Simulation summary

ceria (ceric oxide), temperature: 300, mass of: O, mass: 4.0 / Boltzmann equation in r²SCAN+U, with O's mass set to 4 / directionally averaged κL at 300 K from the r2SCAN+U phonon BTE with one element's mass altered 25.63 W/m-K / largest eigenvalue of the κl tensor at 300 K (Peierls–Boltzmann equation, r2SCAN+U, mass of one species rescaled) 25.63 W/m-K / lowest directional κL at 300 K (r2SCAN+U, phonon BTE, one element's mass altered) 25.63 W/m-K / ratio of highest to lowest directional lattice thermal conductivity at 300 K from the Boltzmann transport equation with r2SCAN+U and a modified atomic mass for one element 1.00 / directionally averaged lattice thermal conductivity of the isotopically pure crystal at 300 K from the Boltzmann transport equation using r²SCAN+U, with an altered atomic mass for one element 25.75 W/m-K / mean phonon Γ/ω at 300 K (r2SCAN+U BTE, atomic mass of one species altered) 1.61 %
CaWO4 in I41/a, temperature: 300, mass of: Ca, mass: 87.6 / Boltzmann equation in r²SCAN+U, with Ca's mass set to 87.6 / directionally averaged κL at 300 K from the r2SCAN+U phonon BTE with one element's mass altered 2.76 W/m-K / largest eigenvalue of the κl tensor at 300 K (Peierls–Boltzmann equation, r2SCAN+U, mass of one species rescaled) 2.81 W/m-K / lowest directional κL at 300 K (r2SCAN+U, phonon BTE, one element's mass altered) 2.65 W/m-K / ratio of highest to lowest directional lattice thermal conductivity at 300 K from the Boltzmann transport equation with r2SCAN+U and a modified atomic mass for one element 1.06 / directionally averaged lattice thermal conductivity of the isotopically pure crystal at 300 K from the Boltzmann transport equation using r²SCAN+U, with an altered atomic mass for one element 2.76 W/m-K / mean phonon Γ/ω at 300 K (r2SCAN+U BTE, atomic mass of one species altered) 2.75 %
Ag3F8 in P21/c, monoclinic, temperature: 300, mass of: F, mass: 107.9 / Boltzmann equation in r²SCAN+U, with F's mass set to 107.9 (remark: without scattering by spins) / directionally averaged κL at 300 K from the r2SCAN+U phonon BTE with one element's mass altered 0.68 W/m-K / largest eigenvalue of the κl tensor at 300 K (Peierls–Boltzmann equation, r2SCAN+U, mass of one species rescaled) 0.99 W/m-K / lowest directional κL at 300 K (r2SCAN+U, phonon BTE, one element's mass altered) 0.50 W/m-K / ratio of highest to lowest directional lattice thermal conductivity at 300 K from the Boltzmann transport equation with r2SCAN+U and a modified atomic mass for one element 2.00 / directionally averaged lattice thermal conductivity of the isotopically pure crystal at 300 K from the Boltzmann transport equation using r²SCAN+U, with an altered atomic mass for one element 0.69 W/m-K / r²SCAN+U phonon BTE thermal conductivity in the a direction at 300 K with a modified mass for one atomic species 0.51 W/m-K
Ba2Cu(AsO4)2 in C2/m, temperature: 300, mass of: Ba, mass: 87.6 / Boltzmann equation in r²SCAN+U, with Ba's mass set to 87.6 (remark: without scattering by spins) / directionally averaged κL at 300 K from the r2SCAN+U phonon BTE with one element's mass altered 2.37 W/m-K / largest eigenvalue of the κl tensor at 300 K (Peierls–Boltzmann equation, r2SCAN+U, mass of one species rescaled) 2.75 W/m-K / lowest directional κL at 300 K (r2SCAN+U, phonon BTE, one element's mass altered) 2.03 W/m-K / ratio of highest to lowest directional lattice thermal conductivity at 300 K from the Boltzmann transport equation with r2SCAN+U and a modified atomic mass for one element 1.35 / directionally averaged lattice thermal conductivity of the isotopically pure crystal at 300 K from the Boltzmann transport equation using r²SCAN+U, with an altered atomic mass for one element 2.37 W/m-K / r²SCAN+U phonon BTE thermal conductivity in the a direction at 300 K with a modified mass for one atomic species 2.23 W/m-K
MgMo2O4 in Fd-3m, cubic, temperature: 300, mass of: Mg, mass: 91.2 / Boltzmann equation in r²SCAN+U, with Mg's mass set to 91.2 (remark: without scattering by spins) / directionally averaged κL at 300 K from the r2SCAN+U phonon BTE with one element's mass altered 17.11 W/m-K / largest eigenvalue of the κl tensor at 300 K (Peierls–Boltzmann equation, r2SCAN+U, mass of one species rescaled) 18.34 W/m-K / lowest directional κL at 300 K (r2SCAN+U, phonon BTE, one element's mass altered) 16.49 W/m-K / ratio of highest to lowest directional lattice thermal conductivity at 300 K from the Boltzmann transport equation with r2SCAN+U and a modified atomic mass for one element 1.11 / directionally averaged lattice thermal conductivity of the isotopically pure crystal at 300 K from the Boltzmann transport equation using r²SCAN+U, with an altered atomic mass for one element 18.06 W/m-K / r²SCAN+U phonon BTE thermal conductivity in the a direction at 300 K with a modified mass for one atomic species 16.49 W/m-K
MgNi4O8 in R-3m, rhombohedral, temperature: 300, mass of: Mg, mass: 87.6 / Boltzmann equation in r²SCAN+U, with Mg's mass set to 87.6 (remark: without scattering by spins) / directionally averaged κL at 300 K from the r2SCAN+U phonon BTE with one element's mass altered 21.38 W/m-K / largest eigenvalue of the κl tensor at 300 K (Peierls–Boltzmann equation, r2SCAN+U, mass of one species rescaled) 27.81 W/m-K / lowest directional κL at 300 K (r2SCAN+U, phonon BTE, one element's mass altered) 8.50 W/m-K / ratio of highest to lowest directional lattice thermal conductivity at 300 K from the Boltzmann transport equation with r2SCAN+U and a modified atomic mass for one element 3.27 / directionally averaged lattice thermal conductivity of the isotopically pure crystal at 300 K from the Boltzmann transport equation using r²SCAN+U, with an altered atomic mass for one element 22.62 W/m-K / r²SCAN+U phonon BTE thermal conductivity in the a direction at 300 K with a modified mass for one atomic species 27.81 W/m-K
Mg4VO5 in C2/m, temperature: 300, mass of: V, mass: 24.3 / Boltzmann equation in r²SCAN+U, with V's mass set to 24.3 (remark: without scattering by spins) / directionally averaged κL at 300 K from the r2SCAN+U phonon BTE with one element's mass altered 34.40 W/m-K / largest eigenvalue of the κl tensor at 300 K (Peierls–Boltzmann equation, r2SCAN+U, mass of one species rescaled) 39.67 W/m-K / lowest directional κL at 300 K (r2SCAN+U, phonon BTE, one element's mass altered) 28.44 W/m-K / ratio of highest to lowest directional lattice thermal conductivity at 300 K from the Boltzmann transport equation with r2SCAN+U and a modified atomic mass for one element 1.39 / directionally averaged lattice thermal conductivity of the isotopically pure crystal at 300 K from the Boltzmann transport equation using r²SCAN+U, with an altered atomic mass for one element 37.51 W/m-K / r²SCAN+U phonon BTE thermal conductivity in the a direction at 300 K with a modified mass for one atomic species 34.22 W/m-K
CaNb4VO12 in P1, triclinic, temperature: 300, mass of: Ca, mass: 24.3 / Boltzmann equation in r²SCAN+U, with Ca's mass set to 24.3 (remark: without scattering by spins) / directionally averaged κL at 300 K from the r2SCAN+U phonon BTE with one element's mass altered 3.61 W/m-K / largest eigenvalue of the κl tensor at 300 K (Peierls–Boltzmann equation, r2SCAN+U, mass of one species rescaled) 4.29 W/m-K / lowest directional κL at 300 K (r2SCAN+U, phonon BTE, one element's mass altered) 2.84 W/m-K / ratio of highest to lowest directional lattice thermal conductivity at 300 K from the Boltzmann transport equation with r2SCAN+U and a modified atomic mass for one element 1.51 / directionally averaged lattice thermal conductivity of the isotopically pure crystal at 300 K from the Boltzmann transport equation using r²SCAN+U, with an altered atomic mass for one element 3.61 W/m-K / r²SCAN+U phonon BTE thermal conductivity in the a direction at 300 K with a modified mass for one atomic species 4.18 W/m-K
Bi2NiO6 in P42/mnm, tetragonal, temperature: 300, mass of: O, mass: 64.0 / Boltzmann equation in r²SCAN+U, with O's mass set to 64 (remark: without scattering by spins) / directionally averaged κL at 300 K from the r2SCAN+U phonon BTE with one element's mass altered 6.45 W/m-K / largest eigenvalue of the κl tensor at 300 K (Peierls–Boltzmann equation, r2SCAN+U, mass of one species rescaled) 7.55 W/m-K / lowest directional κL at 300 K (r2SCAN+U, phonon BTE, one element's mass altered) 5.89 W/m-K / ratio of highest to lowest directional lattice thermal conductivity at 300 K from the Boltzmann transport equation with r2SCAN+U and a modified atomic mass for one element 1.28 / directionally averaged lattice thermal conductivity of the isotopically pure crystal at 300 K from the Boltzmann transport equation using r²SCAN+U, with an altered atomic mass for one element 6.47 W/m-K / r²SCAN+U phonon BTE thermal conductivity in the a direction at 300 K with a modified mass for one atomic species 5.89 W/m-K
CrTiSbO6 in P42nm, tetragonal, temperature: 300, mass of: Sb, mass: 50.0 / Boltzmann equation in r²SCAN+U, with Sb's mass set to 50 (remark: without scattering by spins) / directionally averaged κL at 300 K from the r2SCAN+U phonon BTE with one element's mass altered 25.98 W/m-K / largest eigenvalue of the κl tensor at 300 K (Peierls–Boltzmann equation, r2SCAN+U, mass of one species rescaled) 30.47 W/m-K / lowest directional κL at 300 K (r2SCAN+U, phonon BTE, one element's mass altered) 23.73 W/m-K / ratio of highest to lowest directional lattice thermal conductivity at 300 K from the Boltzmann transport equation with r2SCAN+U and a modified atomic mass for one element 1.28 / directionally averaged lattice thermal conductivity of the isotopically pure crystal at 300 K from the Boltzmann transport equation using r²SCAN+U, with an altered atomic mass for one element 26.28 W/m-K / r²SCAN+U phonon BTE thermal conductivity in the a direction at 300 K with a modified mass for one atomic species 23.73 W/m-K
Mg2VO3 in P-3m1, trigonal, temperature: 300, mass of: V, mass: 24.3 / Boltzmann equation in r²SCAN+U, with V's mass set to 24.3 (remark: without scattering by spins) / directionally averaged κL at 300 K from the r2SCAN+U phonon BTE with one element's mass altered 42.29 W/m-K / largest eigenvalue of the κl tensor at 300 K (Peierls–Boltzmann equation, r2SCAN+U, mass of one species rescaled) 43.79 W/m-K / lowest directional κL at 300 K (r2SCAN+U, phonon BTE, one element's mass altered) 41.55 W/m-K / ratio of highest to lowest directional lattice thermal conductivity at 300 K from the Boltzmann transport equation with r2SCAN+U and a modified atomic mass for one element 1.05 / directionally averaged lattice thermal conductivity of the isotopically pure crystal at 300 K from the Boltzmann transport equation using r²SCAN+U, with an altered atomic mass for one element 47.69 W/m-K / r²SCAN+U phonon BTE thermal conductivity in the a direction at 300 K with a modified mass for one atomic species 41.55 W/m-K
A-site-ordered perovskite YCu3Mn4O12 in Im-3, cubic, temperature: 300, mass of: Y, mass: 200.0 / Boltzmann equation in r²SCAN+U, with Y's mass set to 200 (remark: without scattering by electrons or spins; metallic, and in good metals electrons carry most of the heat; the lattice part leaves out scattering by electrons, so may be too high) / directionally averaged κL at 300 K from the r2SCAN+U phonon BTE with one element's mass altered 6.53 W/m-K / largest eigenvalue of the κl tensor at 300 K (Peierls–Boltzmann equation, r2SCAN+U, mass of one species rescaled) 6.53 W/m-K / lowest directional κL at 300 K (r2SCAN+U, phonon BTE, one element's mass altered) 6.53 W/m-K / ratio of highest to lowest directional lattice thermal conductivity at 300 K from the Boltzmann transport equation with r2SCAN+U and a modified atomic mass for one element 1.00 / directionally averaged lattice thermal conductivity of the isotopically pure crystal at 300 K from the Boltzmann transport equation using r²SCAN+U, with an altered atomic mass for one element 6.59 W/m-K / r²SCAN+U phonon BTE thermal conductivity in the a direction at 300 K with a modified mass for one atomic species 6.53 W/m-K
CaVO2 in R-3m, rhombohedral, temperature: 300, mass of: Ca, mass: 50.9 / Boltzmann equation in r²SCAN+U, with Ca's mass set to 50.9 (remark: without scattering by spins) / directionally averaged κL at 300 K from the r2SCAN+U phonon BTE with one element's mass altered 28.15 W/m-K / largest eigenvalue of the κl tensor at 300 K (Peierls–Boltzmann equation, r2SCAN+U, mass of one species rescaled) 28.91 W/m-K / lowest directional κL at 300 K (r2SCAN+U, phonon BTE, one element's mass altered) 26.64 W/m-K / ratio of highest to lowest directional lattice thermal conductivity at 300 K from the Boltzmann transport equation with r2SCAN+U and a modified atomic mass for one element 1.09 / directionally averaged lattice thermal conductivity of the isotopically pure crystal at 300 K from the Boltzmann transport equation using r²SCAN+U, with an altered atomic mass for one element 28.84 W/m-K / r²SCAN+U phonon BTE thermal conductivity in the a direction at 300 K with a modified mass for one atomic species 28.91 W/m-K
Mg3WO6 in R-3, rhombohedral, temperature: 300, mass of: Mg, mass: 54.9 / Boltzmann equation in r²SCAN+U, with Mg's mass set to 54.9 / directionally averaged κL at 300 K from the r2SCAN+U phonon BTE with one element's mass altered 3.18 W/m-K / largest eigenvalue of the κl tensor at 300 K (Peierls–Boltzmann equation, r2SCAN+U, mass of one species rescaled) 3.31 W/m-K / lowest directional κL at 300 K (r2SCAN+U, phonon BTE, one element's mass altered) 2.92 W/m-K / ratio of highest to lowest directional lattice thermal conductivity at 300 K from the Boltzmann transport equation with r2SCAN+U and a modified atomic mass for one element 1.13 / directionally averaged lattice thermal conductivity of the isotopically pure crystal at 300 K from the Boltzmann transport equation using r²SCAN+U, with an altered atomic mass for one element 3.19 W/m-K / mean phonon Γ/ω at 300 K (r2SCAN+U BTE, atomic mass of one species altered) 4.14 %
Li4Mn3O8 in R-3m, rhombohedral, temperature: 300, mass of: Li, mass: 1.5 / Boltzmann equation in r²SCAN+U, with Li's mass set to 1.5 (remark: without scattering by spins) / directionally averaged κL at 300 K from the r2SCAN+U phonon BTE with one element's mass altered 27.36 W/m-K / largest eigenvalue of the κl tensor at 300 K (Peierls–Boltzmann equation, r2SCAN+U, mass of one species rescaled) 34.61 W/m-K / lowest directional κL at 300 K (r2SCAN+U, phonon BTE, one element's mass altered) 12.85 W/m-K / ratio of highest to lowest directional lattice thermal conductivity at 300 K from the Boltzmann transport equation with r2SCAN+U and a modified atomic mass for one element 2.69 / directionally averaged lattice thermal conductivity of the isotopically pure crystal at 300 K from the Boltzmann transport equation using r²SCAN+U, with an altered atomic mass for one element 27.40 W/m-K / r²SCAN+U phonon BTE thermal conductivity in the a direction at 300 K with a modified mass for one atomic species 34.61 W/m-K
inverse spinel diiron nickel tetraoxide in Imma, orthorhombic, temperature: 300, mass of: Ni, mass: 6.9 / Boltzmann equation in r²SCAN+U, with Ni's mass set to 6.9 (remark: without scattering by spins) / directionally averaged κL at 300 K from the r2SCAN+U phonon BTE with one element's mass altered 28.10 W/m-K / largest eigenvalue of the κl tensor at 300 K (Peierls–Boltzmann equation, r2SCAN+U, mass of one species rescaled) 29.39 W/m-K / lowest directional κL at 300 K (r2SCAN+U, phonon BTE, one element's mass altered) 25.83 W/m-K / ratio of highest to lowest directional lattice thermal conductivity at 300 K from the Boltzmann transport equation with r2SCAN+U and a modified atomic mass for one element 1.14 / directionally averaged lattice thermal conductivity of the isotopically pure crystal at 300 K from the Boltzmann transport equation using r²SCAN+U, with an altered atomic mass for one element 28.23 W/m-K / r²SCAN+U phonon BTE thermal conductivity in the a direction at 300 K with a modified mass for one atomic species 29.08 W/m-K
LiNbO3-type zinc metatitanate in R3c, rhombohedral, temperature: 300, mass of: Zn, mass: 25.0 / Boltzmann equation in r²SCAN+U, with Zn's mass set to 25 / directionally averaged κL at 300 K from the r2SCAN+U phonon BTE with one element's mass altered 6.55 W/m-K / largest eigenvalue of the κl tensor at 300 K (Peierls–Boltzmann equation, r2SCAN+U, mass of one species rescaled) 7.17 W/m-K / lowest directional κL at 300 K (r2SCAN+U, phonon BTE, one element's mass altered) 6.24 W/m-K / ratio of highest to lowest directional lattice thermal conductivity at 300 K from the Boltzmann transport equation with r2SCAN+U and a modified atomic mass for one element 1.15 / directionally averaged lattice thermal conductivity of the isotopically pure crystal at 300 K from the Boltzmann transport equation using r²SCAN+U, with an altered atomic mass for one element 6.58 W/m-K / mean phonon Γ/ω at 300 K (r2SCAN+U BTE, atomic mass of one species altered) 2.68 %